According to r2SCAN + one-dimensional multiphonon theory with HSE06 coupling, an interstitial H atom neighboring Ta incorporated on the Hf sublattice in ordered Hf₀.₅Zr₀.₅O₂ (Pc) (net spin 0 μB at charge 0 and 1 μB at charge -1, in a metastable form at charge -1) (remark: from an extrapolated curve; such values missed their lab check badly, and real capture can be far faster) has a σn(T = 300 K) for direct multiphonon capture of an electron at a defect of charge 0 of 1.3e-15 cm².